crystal & symmetry & theory & shear modulus (Hill average) [GPa] & Young's modulus (Hill average) [GPa] & Poisson's ratio (Hill average) & longitudinal speed of sound in a polycrystal [km/s] & transverse speed of sound in a polycrystal [km/s] & elastic Debye temperature [K] \\
\hline
Zr$_2$SiN$_4$ & Cc & SevenNet-0 (machine-learned potential) & 68.57 & 178.6 & 0.302 & 6.855 & 3.651 & 526.2 \\